{"formula": "titanite-type CaAlSiO4F", "case": "Bi atom occupying a Si lattice site (Bi_Si), 1 out of 4", "xc": "HSE06 hybrid DFT", "lattice constant a [Å]": 6.662, "lattice constant b [Å]": 8.631, "lattice constant c [Å]": 7.229, "mean distance from the doped site to its 4 nearest neighbours [Å]": 2.048, "change in volume per atom [%]": 7.201}